4H-carborundum (P6<sub>3</sub>mc), Cd-on-Si substitution, 4H, hex. Si site, net charge -2, 1E+20 defects/cc, 300 K, relaxation-time approx., excl. free-carrier scattering by r²SCAN + T-matrix and Boltzmann transport (remark: this method missed its lab check on dopants that give free carriers; the defect's scattering is probably a little low) → phonon frequency at 50% thermal conductivity accumulation 2.6 THz, phonon mean free path at 50% cumulative thermal conductivity 980 nm
zinc-blende indium monophosphide, T = 300 K, BTE-RTA by PBEsol (partly with r²SCAN force constants) + Boltzmann transport (3- and 4-phonon and isotope scattering) → phonon frequency at 10% thermal conductivity accumulation 0.49 THz, phonon frequency at 50% thermal conductivity accumulation 1.4 THz, phonon frequency at 90% thermal conductivity accumulation 2.5 THz
diamond cubic Si (Fd-3m), Br on Si's site, charge +1, no free-carrier scattering, 1e20 defects/cm³, 300 K, relaxation-time approximation by r²SCAN + T-matrix and Boltzmann transport (remark: this method missed its lab check on dopants that give free carriers; rough, as its electronic state depends on the k-points) → phonon frequency at 50% thermal conductivity accumulation 1.5 THz, phonon mean free path at 50% cumulative thermal conductivity 860 nm
α-gallium sesquioxide (R-3c), Sb-on-Ga substitution, defects of charge +2 at 1×10²⁰ cm⁻³, 300 K, single-mode relaxation time approximation, no scattering by free electrons or holes by PBEsol (partly with r²SCAN force constants) + T-matrix and Boltzmann transport (remark: the same calculation in r2SCAN missed its lab check on dopants that give free carriers; the defect's scattering is probably a little low) → phonon frequency at 50% thermal conductivity accumulation 2.4 THz, phonon mean free path at 50% cumulative thermal conductivity 65 nm